Calculated properties

Calculations on LaSi (#63) with r2SCAN yield a maximum on-site magnetic moment of 0.16 μB, a saturation magnetization of 0.00 T, a magnitude of the spin polarization at the Fermi level of 0.0 % and a ferromagnetic stabilization energy relative to the lowest competing magnetic order of -14 meV per magnetic atom. Calculations on Ca2CuO3 (#71) with r2SCAN+rVV10 yield a maximum on-site magnetic moment of 0.48 μB, a saturation magnetization of 0.00 T and a ferromagnetic stabilization energy relative to the lowest competing magnetic order of -85 meV per magnetic atom. Experimentally, it has an ordered moment of 0.1 μB (for Cu, approximate value). Calculations on ScCoP (Pnma) with r2SCAN yield a maximum on-site magnetic moment of 0.99 μB, a saturation magnetization of 0.25 T, a magnitude of the spin polarization at the Fermi level of 13 % and a ferromagnetic stabilization energy relative to the lowest competing magnetic order of 29 meV per magnetic atom. Calculations on HgTaO3 (#38) with HSE06 yield a maximum on-site magnetic moment of 0.18 μB and a saturation magnetization of 0.08 T. Calculations on SrMnHgP2 (#11) with r2SCAN yield a maximum on-site magnetic moment of 3.93 μB, a saturation magnetization of 0.00 T and a ferromagnetic stabilization energy relative to the lowest competing magnetic order of -265 meV per magnetic atom. Calculations on NaZrTe2 (R-3m) with r2SCAN yield a maximum on-site magnetic moment of 0.21 μB, a saturation magnetization of 0.03 T, a magnitude of the spin polarization at the Fermi level of 23 % and a ferromagnetic stabilization energy relative to the lowest competing magnetic order of 1 meV per magnetic atom. Calculations on MnFeSi (#164) with r2SCAN yield a maximum on-site magnetic moment of 3.26 μB, a saturation magnetization of 0.40 T, a magnitude of the spin polarization at the Fermi level of 31 % and a ferromagnetic stabilization energy relative to the lowest competing magnetic order of -48 meV per magnetic atom. Calculations on Ti2AuIn (#139) with r2SCAN yield a maximum on-site magnetic moment of 0.93 μB, a saturation magnetization of 0.37 T, a magnitude of the spin polarization at the Fermi level of 44 % and a ferromagnetic stabilization energy relative to the lowest competing magnetic order of 10.1 meV per magnetic atom. Calculations on LaNi2N2 (I-4m2) with r2SCAN (remark: the magnetic order is undecided) yield a maximum on-site magnetic moment of 0.52 μB, a saturation magnetization of 0.00 T, a magnitude of the spin polarization at the Fermi level of 0.0 % and a ferromagnetic stabilization energy relative to the lowest competing magnetic order of -4 meV per magnetic atom. With r2SCAN, we obtain for MgV5H6 (C2/m) a maximum on-site magnetic moment of 1.21 μB, a saturation magnetization of 0.00 T, a magnitude of the spin polarization at the Fermi level of 0.0 % and a ferromagnetic stabilization energy relative to the lowest competing magnetic order of -303 meV per magnetic atom. Calculations on CrTeI (#109) with r2SCAN+rVV10 yield a maximum on-site magnetic moment of 3.21 μB and a saturation magnetization of 0.40 T. Calculations on VSb (#63) with r2SCAN yield a maximum on-site magnetic moment of 2.20 μB, a saturation magnetization of 0.00 T, a magnitude of the spin polarization at the Fermi level of 0.0 % and a ferromagnetic stabilization energy relative to the lowest competing magnetic order of -189 meV per magnetic atom.